* NiAs-type ScTe (No. 194): r2SCAN (remark: doubtful) mean Fermi velocity 2.993 10⁵ m/s
* Ti4RhCu (P4/mmm): PET-OMat-S (machine-learned potential) lowest optical phonon at the zone centre (negative if imaginary) 105.2 cm⁻¹
* magnesium titanium carbide MgTi3C (No. 221): PET-MAD-S 1.6 (machine-learned potential) bulk modulus 158 GPa
* gallium aluminum arsenide Ga2AlAs3 (No. 119), at p = 1 GPa: r2SCAN lattice constant a 3.997 Å, lattice constant c 16.90 Å, density 4.812 g/cm³, mean distance to the nearest neighbour 2.443 Å, shortest distance from Ga to its first shell of neighbours 2.444 Å, longest distance from Ga to its first shell of neighbours 2.448 Å
* CdSbBr (P21/m): rVV10 electron effective mass 0.15 electron masses
* ordered Ge0.5Si0.5C (No. 160), at p = 10 GPa: PBEsol (remark: doubtful: the gap is so narrow that the bands may be crossed or inverted) calculated smallest direct gap 1.891 eV
* GdCuOSe (No. 129), uniaxial ε_[100] = +2.25%, ε_⊥ = 0: PBEsol largest spin moment on one atom 6.831 μB, energy relative to the unstrained cell 4.544 meV/atom, uniaxial stress, positive in tension 3.945 GPa
* MgAuIn (F-43m): r2SCAN (remark: without LO-TO splitting) highest zone-center phonon 206 cm⁻¹
* vanadium nickel arsenide VNiAs (No. 189): HSE06 (remark: doubtful: the average over energy may be far from the value at the Fermi level itself, and can even change the other way) density of states within about 0.2 eV of the Fermi level 0.440 states/eV per atom
* TaIr (Cmcm): HSE06 density of states within about 0.2 eV of the Fermi level 0.320 states/eV per atom, mean Fermi velocity 3.410 10⁵ m/s
* titanium molybdenum silicide Ti3MoSi2 (No. 164): r2SCAN resistivity times mean free path, ρλ (along c) 10.83 10⁻¹⁶ Ω m²
* ordered InP0.2Sb0.8 (No. 160), -1.5% (0001) biaxial strain: r2SCAN density of states within about 0.2 eV of the Fermi level 0.036 states/eV per atom, energy relative to the unstrained cell 4.662 meV/atom, mean in-plane stress, positive in tension -1.532 GPa
* Bi2GeO5 (No. 36), +1.5% biaxial (100) strain at constant perpendicular cell length: HSE06 calculated band gap 3.76 eV; vs experimental value: Bi2GeO5 (orthorhombic, Cmc21): optical gap = 3.35 eV (powder, nanostructure, from absorption edge near 370 nm, nanosheet microflowers, UV-vis diffuse reflectance)
* Sc4Bi2AsTe (Cmmm): r2SCAN lowest optical phonon at the zone centre (negative if imaginary) 66.52 cm⁻¹
* rubidium lutetium scandium sulfide Rb2LuScS4 (No. 164): HISS calculated band gap 3.48 eV
* Ba3Be3AsP2H3 (No. 146): WC electron effective mass 1.28 electron masses
* Ta-Hf-W-Mo compound TaHfW4Mo2 (No. 115): PET-MAD-S 1.6 (machine-learned potential) bulk modulus 198 GPa
* Ti-Au compound TiAu2 (No. 129): r2SCAN+rVV10 calculated band gap 0.00 eV
* ZrVB4 (P6/mmm): r2SCAN+SOC density of states within about 0.2 eV of the Fermi level 0.304 states/eV per atom
* NaAsSe2 (No. 166): mBEEF formation energy -0.52 eV per atom
* LiH2I (Pmmn): r2SCAN+D3(BJ) formation energy -0.75 eV per atom
* ordered Cu2HgSi0.5Ge0.5S4 (No. 6), uniaxial [100] strain of -0.5%: CHGNet 0.3.0 (machine-learned potential) lowest optical phonon at the zone centre (negative if imaginary) 13.59 cm⁻¹
* Na2TlPSe4 (No. 121), at p = 4 GPa: LDA lowest optical phonon at the zone centre (negative if imaginary) -39.05 cm⁻¹, mean electronic relative permittivity 8.033, long-wavelength refractive index (mean over directions) 2.834, birefringence (extraordinary less ordinary index) 0.251
* titanium zinc indium nitride Ti4ZnInN2 (No. 187): PBEsol elastic constant C33 260.8 GPa, elastic constant C44 103.9 GPa, Poisson's ratio (Hill average) 0.225, longitudinal speed of sound in a polycrystal 6.764 km/s, transverse speed of sound in a polycrystal 4.031 km/s, elastic Debye temperature 559.5 K
* MgIn2SiO6 (No. 148): PBEsol electron effective mass 0.29 electron masses
* Cu2NiSiS3Te (Cm): HISS magnetic moment 0.25 μB per atom
* AuPS2 (Cm), +0.8% uniaxial strain along [001]: PET-OMAD-S+D3(BJ) (machine-learned potential) volume 19.5 Å³ per atom
* Ta-Pt compound TaPt (No. 123): r2SCAN lattice constant a 2.802 Å, lattice constant c 4.104 Å, density 19.37 g/cm³, mean distance to the nearest neighbour 2.802 Å, shortest distance from Pt to another atom 2.802 Å
* hafnium vanadium nitride HfV2N (No. 129): SevenNet-l3i5 (machine-learned potential) (remark: without LO-TO splitting) highest zone-center phonon 595 cm⁻¹
* Ag2PtCuAl2 (C2): PBEsol density of states within about 0.2 eV of the Fermi level 0.309 states/eV per atom, shear modulus (Hill average) 41.32 GPa, Young's modulus (Hill average) 112.6 GPa, Poisson's ratio (Hill average) 0.363, longitudinal speed of sound in a polycrystal 4.444 km/s, transverse speed of sound in a polycrystal 2.063 km/s
* ordered GeS0.25Se0.25Te0.5 (No. 160), at p = 6 GPa: PET-MAD-S 1.6 (machine-learned potential) (remark: without LO-TO splitting) highest zone-center phonon 243 cm⁻¹
* NaHTe (No. 5): PET-OMAD-S (machine-learned potential) formation energy -0.35 eV per atom